DFT results

Q: What does ωB97M-V/C-PCM//B3LYP-D4 give for the aqueous cleavage of the Si-O bond of Si(CH3)(OH)2-OSiH3 (a cluster model of a low-k organosilicate) by HF with H3O⁺ (3 further explicit waters, etchant at 1 mol/L, its parts already together, associative path) (remark: this method missed its lab check; the change with temperature is unreliable)?
A: The log10 of the reaction rate per bond in 1/s from the Eyring equation at 80 °C with the preassociated etchant complex at 1 M is 2.3.

Task: estimate the RPBE result for H bound to a monovacancy in hexagonal Co in P6_3/mmc (FM state, H 5-fold coordinated to Co).
Answer: E_b of interstitial H to the vacancy (no ZPE, E_b > 0 for attraction) 0.20 eV and interstitial H–vacancy binding energy including zero-point energy (positive = attractive) 0.22 eV

Task: estimate the r²SCAN on r²SCAN+rVV10 geometries result for a free-standing (111) film of 5 cation layers cut from polar orthorhombic (Pca21) Hf0.5Zr0.5O2 (polar axis c, Hf and Zr in alternate planes, with 6 H2O taken up on each face per 45 Å² cell) (remark: not checked against measurements).
Answer: relative energy of the parent bulk polymorph, referenced to bulk monoclinic P21/c 54.6 meV per cation

Q: What does harmonic transition-state theory on r²SCAN+rVV10//rev-vdW-DF2 give for the reaction CF2C(O)CCO* → CFC(O)CCO* + F* on Cu(111) (remark: the same calculation in rev-vdW-DF2 missed its lab check on barriers)?
A: The log10 of the forward rate constant in s⁻¹ at 200 °C is 7.8, the log10 of the forward rate constant in s⁻¹ at 300 °C is 8.8, the log10 of the forward rate constant in s⁻¹ at 400 °C is 9.4 and the log10(k_rev/s⁻¹) at 300 °C, per site at unit coverages is 4.8.